Computed values

vdW-DF2 predicts that C$_2$H$_2$ over Ir(111) partly covered by a (2×2) O adlayer of one-quarter monolayer in fcc threefold hollows (molecular adsorption, coverage 0.98 nm⁻²) (remark: a bond of the surface opens) has a shortest C(adsorbate)-O(surface) bond length of 1.27 Å.